Simulation summary

When Cd2Zn2S3Se (space group P3m1, no. 156) (cell parameters taken from Mg2Zn2S3Se) is calculated with DFT-PBE (remark: doubtful), the average ε_∞ is 6.313 and the directionally averaged long-wavelength refractive index is 2.513.
We ran DFT-PBEsol on CaCd2P2 (space group P-3m1, no. 164) (ε = +1.6% along [11-20], all other strain components zero) (remark: doubtful) and found that its average ε_∞ is 12.34 and its directionally averaged long-wavelength refractive index is 3.513.
When β-NaS (space group P63/mmc) (-3% biaxial strain in the (11-20) plane) is calculated with DFT-PBEsol (remark: doubtful), the average ε_∞ is 4.479 and the directionally averaged long-wavelength refractive index is 2.116.
When TiSi2C3 (space group I-4m2, no. 119) (+1% isotropic strain within the (001) plane) is calculated with DFT-PBE (remark: doubtful), the average ε_∞ is 10.84.
We ran PBE+D3(BJ) on Li2ClF (space group P4/mmm, no. 123) and found that its average ε_∞ is 2.529, its directionally averaged long-wavelength refractive index is 1.590 and its signed birefringence (n_ε − n_ω) is -0.038.
When CdZn2S2Se (space group I-4m2, no. 119) (ε = +2% along [100], all other strain components zero) is calculated with DFT-PBEsol (remark: doubtful), the average ε_∞ is 6.743 and the directionally averaged long-wavelength refractive index is 2.597.
We ran DFT-r2SCAN on orthorhombic calcium hydride (-2.4% isotropic strain within the (010) plane) and found that its average ε_∞ is 4.161 and its directionally averaged long-wavelength refractive index is 2.040.
When CsRbGe2Br6 (space group Pm) (on the lattice of CsRbGe2I6) is calculated with DFT-PBEsol, the average ε_∞ is 3.104 and the directionally averaged long-wavelength refractive index is 1.762.
When cesium magnesium bromide (space group P6_3/mmc, no. 194) (cell parameters taken from CsCdBr3) is calculated with DFT-PBEsol, the average ε_∞ is 3.091, the directionally averaged long-wavelength refractive index is 1.758 and the signed birefringence (n_ε − n_ω) is 0.019.
When Al2AsP (space group P-4m2, no. 115) (-1% [110] uniaxial strain) is calculated with PBE+D3(BJ), the average ε_∞ is 8.822.
We ran PBE+D3(BJ) on WSeTe (space group P6_3mc, no. 186) (+1.5% isotropic strain within the (0001) plane) (remark: doubtful) and found that its average ε_∞ is 15.12.
When zinc-blende ZnSe (space group F-43m, no. 216) (+0.5% isotropic strain within the (001) plane) is calculated with DFT-PBE (remark: doubtful), the average ε_∞ is 7.508 and the directionally averaged long-wavelength refractive index is 2.740. Measurements on unstrained ZnSe (F-43m) find a refractive index of 2.43 (below the gap). Measurements on unstrained ZnSe (cubic, F-43m) find an electronic permittivity of 5.9.